Simulation summary

Crystal & Space group & System & Theory & Remark & Result \\
\hline
Mn2CoZn & F-43m & (110) surface, 8.0 Å film & HSE06 & - & electronic DOS in a window of about ±0.2 eV centered on the Fermi energy 0.295 states/eV per atom; electron spin polarization in an energy window around E$_{F}$ -2.37 %; largest on-site spin moment 4.107 μB \\
Ru$_{2}$RhAl$_{3}$ (10-10) surface & No. 164 & 7.3 Å slab & HSE06 & - & electronic DOS in a window of about ±0.2 eV centered on the Fermi energy 0.324 states/eV per atom \\
TaWMo4Al2 & R-3m & (11-20) surface, 4.4 Å film & PBEsol & - & electronic DOS in a window of about ±0.2 eV centered on the Fermi energy 0.753 states/eV per atom \\
CoPtNi3Al3 & P4mm & (110) surface, 6.0 Å film & HSE06 & - & electronic DOS in a window of about ±0.2 eV centered on the Fermi energy 0.350 states/eV per atom \\
ScVSb & Pnma & (001) surface, 12.6 Å film & HSE06 & - & electronic DOS in a window of about ±0.2 eV centered on the Fermi energy 0.456 states/eV per atom \\
MnP-type NiSi (001) surface & - & 8.3 Å slab & PBEsol & - & electronic DOS in a window of about ±0.2 eV centered on the Fermi energy 0.455 states/eV per atom \\
Ba2PtGa & R3m & - & rev-vdW-DF2 & - & electronic DOS in a window of about ±0.2 eV centered on the Fermi energy 1.045 states/eV per atom \\
BaPdSi$_{3}$ (100) surface & No. 107 & 8.7 Å slab & r²SCAN+SOC & doubtful & electronic DOS in a window of about ±0.2 eV centered on the Fermi energy 0.367 states/eV per atom \\
Co2PrSi2 & I4/mmm, No. 139 & - & HSEsol & - & electronic DOS in a window of about ±0.2 eV centered on the Fermi energy 0.266 states/eV per atom; electron spin polarization in an energy window around E$_{F}$ 8.32 %; largest on-site spin moment 1.976 μB \\
ScAs & - & thin film exposing the (001) face, ca. 14 Å thick, outermost scandium exchanged for lutetium & WC & - & electronic DOS in a window of about ±0.2 eV centered on the Fermi energy 0.138 states/eV per atom \\
V$_{3}$C (010) surface & No. 62 & 16.4 Å slab & r²SCAN+rVV10 & - & electronic DOS in a window of about ±0.2 eV centered on the Fermi energy 0.825 states/eV per atom \\
Ta$_{5}$RhPt$_{4}$ & No. 123 & - & PBEsol & - & electronic DOS in a window of about ±0.2 eV centered on the Fermi energy 0.631 states/eV per atom \\
Zr$_{4}$InGeN$_{2}$ (11-20) surface & No. 187 & 4.9 Å slab & r2SCAN & - & electronic DOS in a window of about ±0.2 eV centered on the Fermi energy 0.666 states/eV per atom \\
CuAu$_{5}$Sn$_{4}$ & No. 79 & - & HSE06 & - & electronic DOS in a window of about ±0.2 eV centered on the Fermi energy 0.364 states/eV per atom \\
Cu$_{2}$HfP$_{2}$ (10-11) surface & No. 164 & 8.6 Å slab & LDA & - & electronic DOS in a window of about ±0.2 eV centered on the Fermi energy 0.434 states/eV per atom \\
D1a WNi$_{4}$ & - & - & HISS & - & electronic DOS in a window of about ±0.2 eV centered on the Fermi energy 0.456 states/eV per atom \\